r2SCAN+rVV10 run on cubic Na3PSe4 (I-43m), temperature: 600, phases: crystal finished: volume of the crystal at 600 K, by ab initio dynamics = 25.29 Å³ per atom